{"compound": "TiGeSi", "space_group": "C2/c", "system": "(100) surface, 8.5 Å film", "method": "PBEsol", "mean nearest-neighbor separation [angstrom]": 2.549, "separation of the film's two opposite outermost atomic planes [angstrom]": 6.517, "separation of the closest pair of atoms [angstrom]": 2.514}
{"compound": "Al2Cu", "space_group": "P-3m1", "system": "(0001) surface, 18.7 Å film", "method": "PBE", "mean nearest-neighbor separation [angstrom]": 2.606, "separation of the film's two opposite outermost atomic planes [angstrom]": 16.72, "separation of the closest pair of atoms [angstrom]": 2.584}
{"compound": "scandium gallium aluminum nitride (ScGaAlN3)", "space_group": "P3m1", "system": "(11-20) slab, 8.1 Å film", "method": "PBEsol", "mean nearest-neighbor separation [angstrom]": 1.903, "separation of the film's two opposite outermost atomic planes [angstrom]": 6.845, "separation of the closest pair of atoms [angstrom]": 1.809}
{"compound": "In2GaPSb2", "space_group": "Imm2", "system": "(010) surface, 6.7 Å film", "method": "PBE", "mean nearest-neighbor separation [angstrom]": 2.655, "separation of the film's two opposite outermost atomic planes [angstrom]": 4.890, "separation of the closest pair of atoms [angstrom]": 2.602}
{"compound": "vanadium carbide (VC)", "system": "(001) thin film, about 8 Å thick, with Ti for the outermost V", "method": "PBEsol", "mean nearest-neighbor separation [angstrom]": 2.044, "thickness between the outermost atoms [angstrom]": 6.380, "distance from a substituent to the closest unsubstituted atom of the slab [angstrom]": 2.049}
{"compound": "Ge2SSe", "space_group": "P21/m", "system": "sheet, 1 layer", "method": "rev-vdW-DF2", "mean nearest-neighbor separation [angstrom]": 2.468, "thickness between the outermost atoms [angstrom]": 2.504, "cell parameter a [angstrom]": 3.832, "unit cell dimension b [angstrom]": 4.283}
{"compound": "CdSn2O3", "space_group": "C2/m", "system": "(100) surface, 9.1 Å film", "method": "PBE", "mean nearest-neighbor separation [angstrom]": 2.156, "separation of the film's two opposite outermost atomic planes [angstrom]": 7.588, "separation of the closest pair of atoms [angstrom]": 2.074}
{"compound": "magnesium indium aluminum oxide (MgInAlO4)", "space_group": "R3m", "system": "(11-20) slab, 5.0 Å film", "method": "PBE", "mean nearest-neighbor separation [angstrom]": 1.914, "separation of the film's two opposite outermost atomic planes [angstrom]": 3.569, "separation of the closest pair of atoms [angstrom]": 1.790}